DFT results

Crystal  Space group  Case  Method  Mean atomic volume [Å³/atom]
ZnAu2Al  P4/mmm  -  MACE-MPA-0 (machine-learned potential)  16
Ca2O2Cl3  C2/m  -3% uniaxial deformation along [100]  r2SCAN  21